C4H12Cl2CuN20 (space group P4nc) | rVV10 | computed bandgap 0.74 eV
Sb3Ga3N5As (space group P3m1) | r²SCAN+D4 | computed bandgap 0.00 eV
LuAuOS (space group Cmme) | r2SCAN meta-GGA | computed bandgap 0.58 eV
NbNaSe2 (space group P-6m2) | HISS+SOC | computed bandgap 0.93 eV
Bi3Se4 (space group R-3m), -1% biaxial strain in the (0001) plane | DFT-LDA | computed bandgap 0.00 eV
Ag7Ge (space group Fm-3m) | N12-SX | computed bandgap 0.00 eV
BiY3O6 (space group R-3) | vdW-DF2 | computed bandgap 2.88 eV
perovskite VScO3 | HSE06 hybrid DFT | computed bandgap 2.42 eV